Q: What does ωB97M-V//r2SCAN+rVV10 give for the etch step (*O)SiF3 + HF(g) + H2O(g) → *OH + H2O(g) + SiF4(g) (HF breaking the last Si-O back bond, with H2O as the proton's relay; once the site has reacted with 1 HF) on α-quartz SiO2(0001) with 9.7 geminal silanols per nm² (1.44 nm² cell) (remark: r2SCAN+rVV10 missed its lab check on barriers; a higher saddle may lie on the way)?
A: The E_act relative to an intermediate state is 1.09 eV, the transition state energy with respect to the separated reactants is -0.05 eV, the reverse barrier from an intermediate is 1.06 eV and the max_(i<j) (E_j − E_i) along the reaction path, including desorption is 1.09 eV.

Q: What does HSE06-D3(BJ)//r2SCAN+rVV10 give for the reaction SiH3CH3(g) → SiH3* + CH3* (dissociative adsorption) at two top atoms that surface each other across a trough (bare Si and bare Si) on otherwise hydrogen-covered silicon (110) surface (1.25 nm² cell) (remark: r2SCAN+rVV10 missed its lab check on barriers)?
A: The activation barrier from the adsorbed state is 0.55 eV, the E_TS relative to separated reactants is 0.20 eV, the E_a,rev is 2.59 eV and the ΔE‡_overall, largest rise from any state to a subsequent one is 0.55 eV.

Task: estimate the rev-vdW-DF2//r2SCAN+rVV10 result for the reaction AsH3(g) → AsH2* + H* (dissociative adsorption) at the two atoms of one dimer (bare Si and bare Si) on uncovered Si0.5Ge0.5(001) growth surface with 2×1 surface symmetry (2.46 nm² cell) (remark: r2SCAN+rVV10 missed its lab check on barriers; one random arrangement of the alloy).
Answer: activation barrier from the adsorbed state 0.70 eV, E_TS relative to separated reactants -0.19 eV and E_a,rev 1.97 eV

Q: What does r2SCAN+rVV10 give for the reaction Ru(dmbd)(CO)2* + H2 → Ru(dmbd)(CO)2(H2) (which leaves the surface) on amorphous Si3N4 with 4.3 NH2 and 4.3 NH per nm², carrying the product of Ru(dmbd)(CO)3 → Ru(dmbd)(CO)2* + CO (1.16 nm² cell) (remark: not checked against measurements; its edge-sharing tetrahedra may be unusually reactive; one patch of a glass that a learned potential made; the slab has a lower form)?
A: The E_a from the adsorbed state is 1.05 eV, the E_TS relative to the separated reactants is 0.97 eV, the E(adsorbed products) − E(separated reactants) is 0.34 eV, the reaction energy between isolated reactants and isolated products is 1.00 eV and the by-product desorption energy is 0.66 eV.